Computed values

compound  space group  method  result
yttrium aluminum nitride (YAl3N4)  Cmmm, No. 65  SevenNet-l3i5 (machine-learned potential)  ΔH_f -1.14 eV/atom
zinc cadmium sulfide (Zn5CdS6)  P31m, No. 157  DFT-PBE  low-frequency dielectric constant 9.4